LaTaAsO (P4/nmm) by r2SCAN meta-GGA -> lowest optical phonon at the zone centre (negative if imaginary) -53.95 cm⁻¹
Hf3Ru2Cu (P4/mmm) by r2SCAN meta-GGA -> formation energy -0.6 eV/atom
WMn2 (Fd-3m) by SevenNet-l3i5 (machine-learned potential) (remark: without LO-TO splitting) -> highest zone-center phonon 216 cm-1
L12-ordered CoPt3 by r2SCAN meta-GGA -> lattice constant a 3.871 Å, density 18.45 g/cm³, mean distance to the nearest neighbour 2.737 Å, shortest distance from Co to its first shell of neighbours 2.737 Å, longest distance from Co to its first shell of neighbours 2.737 Å [measured: a = 3.831 Å (Cu3Au (L1_2) type, ordered at 700 C)]
LiSrSb (P4/nmm) by HSE06 hybrid DFT (remark: without LO-TO splitting) -> highest zone-center phonon 359 cm-1
TiRu3 (Pm-3m) by DFT (PBEsol) -> lowest optical phonon at the zone centre (negative if imaginary) 141.9 cm⁻¹
BaCaGe4O10 (P1) by r2SCAN+D3(BJ) (remark: doubtful: it includes the strain energy of another functional's geometry) -> energy of mixing from CaGe2O5 and BaGe2O5 in the P-1 structure 13.14 meV/atom
Cs4TlCl5 (I4) by r2SCAN+SOC -> formation energy -2.0 eV/atom
Sn2SSe (I41/amd) by B3PW91 -> volume 26 Å³/atom
Rh6Al2B (Fm-3m) by TM (remark: doubtful: it includes the strain energy of another functional's geometry) -> formation energy -0.5 eV/atom
Ti3Pt (Pm-3n), +4.5% shear strain between [001] and [110] by EAM (force field) (remark: without LO-TO splitting) -> highest zone-center phonon 419 cm-1
B5N2As2Sb (R3m) by GFN1-xTB (tight binding) (remark: without LO-TO splitting) -> highest zone-center phonon 923 cm-1